Computed values

HSE06 hybrid DFT predicts that Nb on Hf's site next to a vacancy of O in monoclinic HfO2 (P21/c) (charge -1, spin 1, on the O site with 4 Hf at a mean 2.20 Å, about C1 symmetry, nucleus: O with 3 Hf at 2.04 to 2.13 Å, 3.52 Å from the atom with the most spin) has an isotropic ¹⁷O hyperfine coupling a of -3.35 MHz, an axial ¹⁷O hyperfine coupling b (A∥ = a + 2b) of -1.43 MHz, a net spin on the atom (in its Voronoi cell) of 0.030 electrons, a net s spin on the atom (in its PAW sphere) of 0.001 electrons and a net p spin on the atom (in its PAW sphere) of 0.012 electrons.
PBEsol on HSE06 geometries predicts that a C–Ge defect pair (CO–GeAl) in α-Al2O3 (charge +1, spin 1, about C1 symmetry, nucleus: O with 4 Al at 1.86 to 2.04 Å, 2.57 Å from the atom with the most spin) has an isotropic ¹⁷O hyperfine coupling a of -14.5 MHz, an axial ¹⁷O hyperfine coupling b (A∥ = a + 2b) of -6.61 MHz, a quadrupole coupling eQVzz/h of ¹⁷O of 2.53 MHz and a net spin on the atom (in its Voronoi cell) of 0.082 electrons.
HSE06 hybrid DFT gives a Sc–vacancy defect pair (ScHf–VO) in ZrHfO4 (Pc, #7) (polar orthorhombic phase, Hf and Zr in alternate (001) planes, charge +2, spin 1/2, on the O site with 2 Hf and 1 Zr at a mean 2.11 Å, about C1 symmetry, nucleus: O with 1 Hf at 2.06 Å, 1 Sc at 2.10 Å and 1 Zr at 2.20 Å, 2.72 Å from the atom with the most spin) an isotropic ¹⁷O hyperfine coupling a of -4.20 MHz, an axial ¹⁷O hyperfine coupling b (A∥ = a + 2b) of -4.45 MHz, a net spin on the atom (in its Voronoi cell) of 0.023 electrons, a net s spin on the atom (in its PAW sphere) of 0.001 electrons and a net p spin on the atom (in its PAW sphere) of 0.022 electrons.
r²SCAN on HSE06 geometries predicts that a Mg–Sn defect pair (MgGa–SnGa) in β-Ga2O3 (charge +1, spin 1/2, on the Ga site with 6 O at a mean 2.00 Å and the Ga site with 6 O at a mean 2.00 Å, about C1 symmetry, nucleus: O with 3 Ga at 1.84 to 1.96 Å, 3.03 Å from the atom with the most spin) (remark: in a test radical the isotropic part was over 25% off the all-electron value) has an isotropic ¹⁷O hyperfine coupling a of -7.09 MHz and an axial ¹⁷O hyperfine coupling b (A∥ = a + 2b) of -7.24 MHz.
PBEsol on HSE06 geometries gives a F–P defect pair (FO–PSi) in zircon-type HfSiO4 (charge -1, spin 1/2, about C1 symmetry, nucleus: O with 1 P at 1.78 Å and 2 Hf at 2.04 to 2.08 Å, 1.78 Å from the atom with the most spin) (remark: this charge is never the stable one) an isotropic ¹⁷O hyperfine coupling a of -109 MHz, an axial ¹⁷O hyperfine coupling b (A∥ = a + 2b) of -17.6 MHz and a net spin on the atom (in its Voronoi cell) of 0.122 electrons.
r²SCAN on HSE06 geometries predicts that a Ge–Cu defect pair (Ge(Si)–Cu(i)) in alpha-quartz SiO2 (charge 0, spin 1/2, about C1 symmetry, nucleus: O with 1 Si at 1.61 Å, 1 Cu at 1.93 Å and 1 Ge at 2.09 Å, 1.93 Å from the atom with the most spin) (remark: this charge is never the stable one; in a test radical the isotropic part was over 25% off the all-electron value) has an isotropic ¹⁷O hyperfine coupling a of -180 MHz and an axial ¹⁷O hyperfine coupling b (A∥ = a + 2b) of -31.2 MHz.
HSE06 hybrid DFT predicts that Ni on Zr's site in monoclinic ZrO2 (P21/c) (charge -1, spin 1/2, about C1 symmetry, nucleus: O with 1 Ni at 2.00 Å and 3 Zr at 2.18 to 2.30 Å, 2.0 Å from the atom with the most spin) has an isotropic ¹⁷O hyperfine coupling a of -2.77 MHz, an axial ¹⁷O hyperfine coupling b (A∥ = a + 2b) of 5.94 MHz, a quadrupole coupling eQVzz/h of ¹⁷O of -3.96 MHz, a field-gradient asymmetry η of 0.15, a net spin on the atom (in its Voronoi cell) of -0.040 electrons and a net p spin on the atom (in its PAW sphere) of -0.035 electrons.